DFT results

At the DFT-LDA level, Tm-substituted polar orthorhombic HfO2 with Tm on 12.5% of cation sites and 3.12% of the O sites vacant to compensate it (unstressed, one Hf28Tm4O62 SQS, uniform polarization inversion, polar → tetragonal → reversed polar) (remark: the same calculation in r2SCAN+rVV10 missed its lab check; real films switch at far lower fields) shows an ideal coercive field from the steepest point of the switching energy profile, forward of 7.9 MV/cm and a homogeneous-switching coercive field from the path's steepest slope, backward of 5.9 MV/cm.

At the DFT-LDA level, polar orthorhombic (Pca21) HfO2 with Er on 6.25% of the cation sites and compensating vacancies on 1.56% of the O sites ((001) film at -2% biaxial strain, one quasi-random Hf30Er2O63 cell, uniform polarization reversal with oxygen crossing the cation planes, through Pbcm) (remark: the same calculation in r2SCAN+rVV10 missed its lab check; real films switch at far lower fields) shows an ideal coercive field from the steepest point of the switching energy profile, forward of 22.3 MV/cm and a homogeneous-switching coercive field from the path's steepest slope, backward of 22.9 MV/cm.